{"formula": "4H-SiC", "case": "Mg_Si–F_i center, 4H polytype, charge +1, spin 1, on the quasi-cubic site of Si, about Cs symmetry, nucleus: Si with 4 C at 1.85 to 1.89 Å, 1.85 Å from the atom with the most spin, mean of 2 alike, the lower in isotropic coupling's size of 2 such", "xc": "DFT-HSE06", "remark": "the isotropic part lacks core polarization", "A_iso(²⁹Si) [MHz]": 13.9, "anisotropic ²⁹Si hyperfine constant b (A∥ = a + 2b) [MHz]": -0.17}
{"formula": "diamond cubic Si", "sg": "Fd-3m", "case": "Au on Si's site next to Se on Si's site, charge +1, spin 1, about C3v symmetry, nucleus: Si with 4 Si at 2.35 to 2.36 Å, 7.71 Å from the atom with the most spin, mean of 6 alike", "xc": "DD-PBE0 on HSE06 geometries", "remark": "the ground state is unsure; the isotropic part lacks core polarization", "A_iso(²⁹Si) [MHz]": -3.43, "anisotropic ²⁹Si hyperfine constant b (A∥ = a + 2b) [MHz]": -1.11}